Computed values

compound; space group; case; theory; absorption edge at α = 10 μm⁻¹ [eV]; reflectivity R(λ = 589 nm) [%]; n(589 nm); extinction coefficient κ (λ = 589 nm); n(193 nm); extinction coefficient κ (λ = 193 nm)
rhombohedral F3O3SeTl3; R3m, #160; -; revPBE0; 4.033; 11.45; 2.023; 0.000; 2.337; 0.347
triclinic Au4S6SeTe; P1, #1; at the lattice parameters of Ag4TeSeS6; r²SCAN; 1.628; 35.24; 3.555; 1.100; 1.705; 1.730
Ba2Li2STeF2; P4mm; -; TASK; 5.287; 9.968; 1.923; 0.000; 2.527; 1.387
orthorhombic Bi2O5Sn; Cmc21, #36; -; PBEsol; 2.854; 21.70; 2.740; 0.100; 2.532; 1.585